At the HSE06 on r2SCAN geometries level, In-on-Ga substitution at the P-core perfect 60° dislocation of GaP (F4̄3m) (Burgers vector 1/2⟨110⟩, line along ⟨110⟩, glide plane (111), core structure: glide set, with a 5/7 ring and a single period, one defect per 15.4 Å of line) (remark: the same calculation in r2SCAN missed its lab check in Si) shows a binding energy to the dislocation in charge state 0 (positive = attractive) of 0.54 eV.
According to dielectric-dependent r2SCAN hybrid on r2SCAN geometries, the carbon vacancy at the pure-edge Lomer dislocation in C (Fd3̄m) (Burgers vector 1/2⟨110⟩, line along ⟨110⟩, glide plane (001), core structure: 5/7 ring, one defect per 10.1 Å of line) (remark: the same calculation in r2SCAN missed its lab check in Si; the crystal between the cell's cores is strongly sheared) has a binding energy to the dislocation in charge state -1 (positive = attractive) of 2.47 eV.
At the r2SCAN on PBEsol geometries level, Au-site Rh impurity at the 60° dislocation (b = 1/2⟨110⟩) in Au (Fm3̄m) (Burgers vector 1/2⟨110⟩, line along ⟨110⟩, glide plane (111), one defect per 8.7 Å of line) (remark: this method missed its lab check in other metals) shows a defect–dislocation binding energy, positive for attraction of 0.03 eV.
According to dielectric-dependent r2SCAN hybrid on r2SCAN geometries, B on Si's site at the C core of the basal 90° Shockley partial in SiC (P63mc) (4H polytype, Burgers vector 1/3⟨1-100⟩, line along ⟨11-20⟩, glide plane (0001), core structure: glide set, with the single-period reconstruction, one defect per 12.3 Å of line) (remark: the same calculation in r2SCAN missed its lab check in Si) has a binding energy to the dislocation in charge state -1 (positive = attractive) of 0.55 eV.
According to r2SCAN on PBEsol geometries, Al-site Sb impurity at the 60° dislocation (b = 1/2⟨110⟩) in Al (Fm3̄m) (Burgers vector 1/2⟨110⟩, line along ⟨110⟩, glide plane (111), one defect per 8.5 Å of line) (remark: this method missed its lab check) has a defect–dislocation binding energy, positive for attraction of 0.57 eV.
At the HSE06 on r2SCAN geometries level, In_Zn substitutional defect at a 30° Shockley partial with Zn core in SeZn (F4̄3m) (Burgers vector 1/6⟨112⟩, line along ⟨110⟩, glide plane (111), core structure: glide set, unreconstructed, one defect per 16.0 Å of line) (remark: the same calculation in r2SCAN missed its lab check in Si; includes the potential of a charged line, which depends on the cell) shows a binding energy to the dislocation in charge state +1 (positive = attractive) of -0.27 eV.
According to dielectric-dependent r2SCAN hybrid on r2SCAN geometries, Cu substituting for Ge at the 90° Shockley partial in Ge (Fd3̄m) (Burgers vector 1/6⟨112⟩, line along ⟨110⟩, glide plane (111), core structure: glide set, with the single-period reconstruction, one defect per 16.1 Å of line) (remark: the same calculation in r2SCAN missed its lab check in Si; the clean core has a lower form, which was corrected for; an electronic state is unsure) has a defect–dislocation interaction energy at EF = Eg/2 above the VBM, attraction counted as positive, charge -1 at the core and -2 in bulk of 1.21 eV.
At the DFT-r2SCAN level, Be substituting for Ga at an undissociated screw dislocation in AsGa (F4̄3m) (Burgers vector 1/2⟨110⟩, line along ⟨110⟩, core structure: glide set, reconstructed with a double period, one defect per 16.0 Å of line) (remark: this method missed its lab check in Si) shows a binding energy to the dislocation in charge state -1 (positive = attractive) of 0.08 eV.
At the DFT-PBEsol level, Fe substituting for Mo at a ⟨100⟩ edge dislocation in Mo (Im3̄m) (Burgers vector ⟨100⟩, line along ⟨011⟩, glide plane (011), one defect per 8.9 Å of line) (remark: the same calculation in r2SCAN missed its lab check in other metals) shows a defect–dislocation binding energy, positive for attraction of 1.71 eV.
At the HSE06 on r2SCAN geometries level, S_P substitutional defect in the P core of a pure-edge Lomer dislocation in InP (F4̄3m) (Burgers vector 1/2⟨110⟩, line along ⟨110⟩, glide plane (001), core structure: 5/7 ring, one defect per 16.7 Å of line) (remark: the same calculation in r2SCAN missed its lab check in Si; includes the potential of a charged line, which depends on the cell; the crystal between the cell's cores is strongly sheared) shows a binding energy to the dislocation in charge state +1 (positive = attractive) of 0.19 eV.
According to HSE06 on r2SCAN geometries, substitutional Si on the Al site at a perfect basal ⟨a⟩ screw dislocation in AlN (P6₃mc) (Burgers vector 1/3⟨11-20⟩, line along ⟨11-20⟩, core structure: shuffle set, in the middle of a six-membered ring, one defect per 12.4 Å of line) (remark: the same calculation in r2SCAN missed its lab check in Si) has a binding energy to the dislocation in charge state +1 (positive = attractive) of 0.13 eV.
At the HSE06 on r2SCAN geometries level, O_i at the 30° Sb-core Shockley partial in GaSb (F4̄3m) (Burgers vector 1/6⟨112⟩, line along ⟨110⟩, glide plane (111), core structure: glide set, with its core atoms paired along the line, one defect per 17.3 Å of line) (remark: the same calculation in r2SCAN missed its lab check in Si; an electronic state is unsure) shows a binding energy to the dislocation in charge state 0 (positive = attractive) of 0.61 eV.
At the HSE06 on r2SCAN geometries level, interstitial platinum atom at a 90° Shockley partial dislocation in Si (Fd3̄m) (Burgers vector 1/6⟨112⟩, line along ⟨110⟩, glide plane (111), core structure: glide set, with the single-period reconstruction, one defect per 15.4 Å of line) (remark: the same calculation in r2SCAN missed its lab check; the clean core has a lower form, which was corrected for) shows a binding energy to the dislocation in charge state 0 (positive = attractive) of 1.17 eV.
According to DFT-PBEsol, Pt-site Mo impurity at the 60° dislocation (b = 1/2⟨110⟩) in Pt (Fm3̄m) (Burgers vector 1/2⟨110⟩, line along ⟨110⟩, glide plane (111), one defect per 8.3 Å of line) (remark: the same calculation in r2SCAN missed its lab check in other metals; only the best place tried, as it's hardly bound or is repelled) has a defect–dislocation binding energy, positive for attraction of -0.02 eV.
At the DFT-r2SCAN level, Si_Sb at the Al core of the 30° Shockley partial dislocation in AlSb (F4̄3m) (Burgers vector 1/6⟨112⟩, line along ⟨110⟩, glide plane (111), core structure: glide set, with its core atoms paired along the line, one defect per 17.5 Å of line) (remark: this method missed its lab check in Si; includes the potential of a charged line, which depends on the cell) shows a defect–dislocation interaction energy, attraction counted as positive, Fermi energy 0.14 eV above the valence band edge of 0.47 eV and a defect–dislocation interaction energy, attraction counted as positive, Fermi energy 1 eV above the valence band edge of -0.05 eV.
According to dielectric-dependent r2SCAN hybrid on r2SCAN geometries, O_As substitutional defect at a 30° Shockley partial with As core in AlAs (F4̄3m) (Burgers vector 1/6⟨112⟩, line along ⟨110⟩, glide plane (111), core structure: glide set, with its core atoms paired along the line, one defect per 16.1 Å of line) (remark: the same calculation in r2SCAN missed its lab check in Si; includes the potential of a charged line, which depends on the cell) has a defect–dislocation interaction energy at EF = Eg/2 above the VBM, attraction counted as positive, charge -1 at the core and +1 in bulk of 2.22 eV.